Task: estimate the LDA (VWN) result for Ga2NP (P-3m1).
Answer: DOS within ~0.2 eV of E$_F$ 0.336 states/eV per atom and avg. Fermi velocity v$_F$ 8.865 10⁵ m/s

Task: estimate the WC result for ZrCo2 (Fd-3m).
Answer: DOS within ~0.2 eV of E$_F$ 1.225 states/eV per atom